compound & space group & case & theory & remark & m$_{e}$* [m_e] \\
\hline
Ag$_{2}$ZnMgCs$_{2}$S$_{4}$ & C222 & - & PBEsol & doubtful & 0.42 \\
Y$_{3}$Ca$_{3}$AsP$_{2}$S$_{3}$ & Cm & - & HSE06 & doubtful & 0.30 \\
BaAlGaB2O7 & R3 & - & mTASK & - & 0.68 \\
In$_{2}$AsPS$_{4}$Se$_{4}$ & C2 & - & r2SCAN & - & 0.96 \\
CdPb$_{2}$O$_{2}$I$_{2}$ & C2/m & ultrathin sheet, 1 layer thick & rVV10 & - & 0.50 \\
VKCl$_{6}$ & F$\bar{4}$3m & - & r2SCAN+D3(BJ)-ATM & doubtful & 1.73 \\
Ga$_{2}$TeSe & P6$_{3}$mc & ultrathin sheet, 1 layer thick & rev-vdW-DF2 & - & 0.15 \\
Ga$_{4}$AlNP$_{4}$ & P1 & - & r2SCAN & doubtful & 0.35 \\